First-principles data

Task: estimate the r2SCAN+U+V (U and V by linear response) result for Fe₃Se₂S₄ (space group P2₁/c, No. 14) (element: Fe).
Answer: r2SCAN+U+V max. site moment 0.00 Bohr magnetons

Q: What does r2SCAN+U+V (U and V by linear response) give for TaFeBa₂O₆ (space group P4/mmm, No. 123) (element: Fe)?
A: The r2SCAN+U+V max. site moment is 3.98 Bohr magnetons.